Simulation summary

Compound  Space group  Case  Theory  Result
FeCoPd6  P4/mmm, tetragonal  -  DFT (r2SCAN)  theoretical energy band gap 0.00 eV
Mg2Zn2SiGeO8  Cm, monoclinic  at 16 GPa  DFT (PBEsol)  harmonic mean of the directional hole effective masses 1.684 m_0
CsBe4As3  P4/mmm, tetragonal  +3% uniaxial strain along [001]  mBEEF  average electron effective mass 0.40 m_0
MoCo3SiGe3  P1, triclinic  at 2.5 GPa  DFT (r2SCAN)  lattice parameter a 4.647 Å; length of lattice vector b 4.665 Å; c 4.675 Å; crystallographic density Dx 8.502 g/cc; mean NN distance 2.347 Å; distance from molybdenum to the closest atom in its first coordination shell 2.433 Å
Ir4Co4Si3Ge  Pm, monoclinic  -  DFT (r2SCAN)  average of the 13 shortest interatomic distances from the Ir site 2.669 Å
WOs3P6Sb2  Cm, monoclinic  on the lattice of WMo3P6Sb2  hybrid DFT (HSE06)  theoretical energy band gap 0.00 eV
HfSnPt2Se8  P2/m, monoclinic  +1.5% biaxial strain in the (001) plane, other dimensions held  r2SCAN+rVV10  strain energy 5.060 meV per atom; average in-plane stress (tensile positive) 2.271 GPa
HfNbAg  I4mm, tetragonal  -  DFT-LDA  mean atomic volume 17.8 Å^3/atom